Simulation summary

r2SCAN+rVV10 on rev-vdW-DF2 geometries predicts that an ordered monolayer of the phosphonic acid C2H7O3P (R-PO(OH)2 → RPO3H* + H*, R = ethyl, H* on a surface anion) on TiO₂ (anatase, (101) surface, no adsorbates) (3.45 molecules per nm², 2 per cell) (remark: this kind of calculation missed its lab check; such changes were mostly too negative) has a vacuum level shift ΔE_vac on coating, excluding band bending of -1.49 eV.
optB88-vdW on rev-vdW-DF2 geometries predicts that an ordered monolayer of the phosphonic acid C8H19O3P (R-PO(OH)2 → RPO3H* + ½ H2, R = octyl) on bare Ru(0001) (4.54 molecules per nm², 2 per cell) (remark: this kind of calculation missed its lab check; such changes were mostly too negative; noisy by about 0.05 eV) has a WF shift vs. uncoated substrate of -2.67 eV.
optB88-vdW on rev-vdW-DF2 geometries gives an ordered monolayer of the thiol C7H8S (R-SH → RS* + ½ H2, R = benzyl) on bare Au(111) surface (3.92 molecules per nm², 2 per cell) (remark: this kind of calculation missed its lab check; without the metal adatoms that real thiolates bind; such changes were mostly too negative; noisy by about 0.05 eV; without the herringbone reconstruction) a WF shift vs. uncoated substrate of -1.23 eV.
r2SCAN+rVV10 on rev-vdW-DF2 geometries predicts that an ordered monolayer of the phosphonic acid C4H11O3P (R-PO(OH)2 → RPO3* + H2, R = butyl) on bare Cu(100) surface (5.26 molecules per nm², 2 per cell) (remark: this kind of calculation missed its lab check; such changes were mostly too negative) has a WF shift vs. uncoated substrate of 0.50 eV.